Formula	Space group	System	Method	Result
FeSr$_{2}$O$_{2}$F$_{2}$	I4/mmm	-3.6% uniaxial strain along [110]	PET-OMat-S (machine-learned potential)	strain energy 10.70 meV/atom; uniaxial normal stress (compression negative) -6.213 GPa
Hg$_{2}$Mg$_{2}$Se$_{3}$Te	P3m1	+2% biaxial strain in the (0001) plane, other dimensions held	SevenNet-l3i5+D3(BJ) (machine-learned potential)	strain energy 7.042 meV/atom; mean in-plane stress σ$_{∥}$ (positive = tensile) 1.840 GPa
L12 AgPt$_{3}$	Pm-3m	+2.4% biaxial strain in the (001) plane, other dimensions held	EAM (force field)	strain energy 26.37 meV/atom; mean in-plane stress σ$_{∥}$ (positive = tensile) 10.65 GPa
Tl$_{2}$NaKI$_{4}$	P2/m	+3% uniaxial strain along [100]	PBEsol	strain energy 1.306 meV/atom; uniaxial normal stress (compression negative) 0.362 GPa
Mg$_{3}$RbKGeP$_{4}$	P2	+1.2% uniaxial strain along [001]	r2SCAN	strain energy 0.310 meV/atom; uniaxial normal stress (compression negative) 0.320 GPa
Zn$_{4}$HgSe$_{2}$Te$_{3}$	R3m	+1.2% uniaxial strain along [11-20]	PBEsol	strain energy 0.590 meV/atom; uniaxial normal stress (compression negative) 0.633 GPa
Sr$_{4}$GeTeI$_{2}$	P2/m	+3% uniaxial strain along [100]	rev-vdW-DF2	strain energy 4.017 meV/atom; uniaxial normal stress (compression negative) 1.115 GPa
Sr2AsBr	R-3m	+3.6% biaxial strain in the (0001) plane	r2SCAN	strain energy 16.94 meV/atom; mean in-plane stress σ$_{∥}$ (positive = tensile) 2.180 GPa
Sn$_{3}$AgAu$_{4}$	Pmm2	+1% uniaxial strain along [001]	PET-OMat-S (machine-learned potential)	strain energy 0.181 meV/atom; uniaxial normal stress (compression negative) 0.224 GPa
ZrRu2Si	Fm-3m	-1% uniaxial strain along [001]	BLYP	strain energy 1.453 meV/atom; uniaxial normal stress (compression negative) -2.853 GPa
Ga4Sb3P	P-43m	-1.5% uniaxial strain along [111]	r2SCAN	strain energy 2.130 meV/atom; uniaxial normal stress (compression negative) -1.714 GPa
RhNaCs$_{2}$F$_{6}$	Fm-3m	+4.5% biaxial strain in the (001) plane	r2SCAN	strain energy 12.47 meV/atom; mean in-plane stress σ$_{∥}$ (positive = tensile) 2.414 GPa